formula	symmetry	system	functional	net magnetic moment μ [Bohr magnetons per atom]	measured
MoCl$_{3}$ (molybdenum(III) chloride)	No. 167	-	DFT (r2SCAN)	0.0	-
ZnPt$_{2}$Ni	No. 123	-	DFT (LDA)	0.0	-
LaCo2Sb2	Fmmm	-	DFT (r2SCAN)	0.4	-
L21 AlCo$_{2}$Ti	-	+3.6% biaxial strain parallel to (001)	r²SCAN+SOC	0.3	unstrained AlCo2Ti (L2_1, Fm-3m): saturation moment per atom 0.175 μB